Simulation summary

Sc4IrCu2Al (space group R-3m, #166) by r2SCAN => density of states at the Fermi energy including spin-orbit interaction 0.54 per eV per atom, cohesive energy with SOC 4.79 eV per atom
Sr2Au3Ga4Si (space group P-4m2, #115) by r2SCAN => density of states at the Fermi energy including spin-orbit interaction 0.40 per eV per atom
Hf4Ir2Cu3 (space group P-3m1, #164) by r2SCAN => density of states at the Fermi energy including spin-orbit interaction 0.55 per eV per atom, cohesive energy with SOC 5.89 eV per atom
Y2RuIrGa (space group Imm2, #44) by r2SCAN => density of states at the Fermi energy including spin-orbit interaction 0.52 per eV per atom
Ti2CTe (space group P63/mmc, #194) by r2SCAN => density of states at the Fermi energy including spin-orbit interaction 0.32 per eV per atom
Pd9Ga2Sn (space group P4/mmm) by r2SCAN => density of states at the Fermi energy including spin-orbit interaction 0.76 per eV per atom
Mg2Ir3Sn (space group R-3m, #166) by r2SCAN => density of states at the Fermi energy including spin-orbit interaction 0.65 per eV per atom
NbNi9Sb2 (space group P4/mmm, #123) by r2SCAN => density of states at the Fermi energy including spin-orbit interaction 0.48 per eV per atom
Ba2CeUSe6 (space group P21/c, #14) by r²SCAN+rVV10 => density of states at the Fermi energy including spin-orbit interaction 0.68 per eV per atom
Mn2Co2NiIrAl2 (space group P-4m2, #115) by r2SCAN => density of states at the Fermi energy including spin-orbit interaction 0.28 per eV per atom, cohesive energy with SOC 4.77 eV per atom
La4Ag2AuGa (space group R-3m, #166) by r2SCAN => density of states at the Fermi energy including spin-orbit interaction 0.77 per eV per atom
TaPdSi (space group Pnma, #62) by r2SCAN => density of states at the Fermi energy including spin-orbit interaction 0.52 per eV per atom
Ba5Sb2P (space group C2/c, #15) by r²SCAN+rVV10 => density of states at the Fermi energy including spin-orbit interaction 0.04 per eV per atom
PtCu2Zn8 (space group Imm2, #44) by r2SCAN => density of states at the Fermi energy including spin-orbit interaction 0.25 per eV per atom, cohesive energy with SOC 2.40 eV per atom
TaNiP2 (space group Pnma, #62) by r2SCAN => density of states at the Fermi energy including spin-orbit interaction 0.26 per eV per atom, cohesive energy with SOC 5.46 eV per atom
VAuGa (space group P21/m, #11) by r2SCAN => density of states at the Fermi energy including spin-orbit interaction 0.29 per eV per atom
HfRh5Ga4 (space group P4/mmm, #123) by r2SCAN => density of states at the Fermi energy including spin-orbit interaction 0.28 per eV per atom
SnSbP2 (space group R-3m, #166) by r2SCAN => density of states at the Fermi energy including spin-orbit interaction 0.49 per eV per atom
La2RhPt4Sn3 (space group P-4m2, #115) by r2SCAN => density of states at the Fermi energy including spin-orbit interaction 0.54 per eV per atom
Y2NiIrB2N2 (space group P-4m2, #115) by r2SCAN => density of states at the Fermi energy including spin-orbit interaction 0.33 per eV per atom, cohesive energy with SOC 6.43 eV per atom
Ta5Ga2Sn (space group Fmmm, #69) by r2SCAN => density of states at the Fermi energy including spin-orbit interaction 0.65 per eV per atom
MoCo4Pt (space group F-43m, #216) by r2SCAN => density of states at the Fermi energy including spin-orbit interaction 1.18 per eV per atom
Ca4GaBi (space group C2/c, #15) by r2SCAN => density of states at the Fermi energy including spin-orbit interaction 0.18 per eV per atom
CrAu6Zn (space group P4/mmm) by r2SCAN => density of states at the Fermi energy including spin-orbit interaction 0.36 per eV per atom